According to hybrid DFT (HSE06), SrSiSn$_3$ (Fmm2) (remark: doubtful: it includes the strain energy of another functional's geometry) has a formation energy of -0.11 eV/atom.
At the r2SCAN+SOC level, Ti$_3$Zn$_2$Ga (P4/mmm) shows a formation energy of -0.33 eV/atom.
According to WC, CoGeN2 (P63/mmc) has a formation energy of 0.11 eV/atom.
According to rVV10, In$_2$TeSe (P$\bar{6}$m2) has a formation energy of -0.37 eV/atom.
At the HSE06+D3(BJ) level, Hf2PtS4Se2 (P3m1) (remark: doubtful: it includes the strain energy of another functional's geometry) shows a formation energy of -1.33 eV/atom.
According to DFT (r2SCAN), Ca$_2$Ga$_2$O$_5$ (Ima2) has a formation energy of -2.63 eV/atom.
According to hybrid DFT (HSE06), SrZn$_2$AlGe (I4mm) has a formation energy of -0.35 eV/atom.
According to SCAN, TiPtNiAl (F-43m) has a formation energy of -1.02 eV/atom.